First-principles data

| Formula | Symmetry | Functional | Calculated lowest direct bandgap [eV] |
|---|---|---|---|
| MgTiN2 | R-3m, no. 166 | HSE | 2.586 |
| LiTlGeF6 | P312, no. 149 | r2SCAN+rVV10 | 5.521 |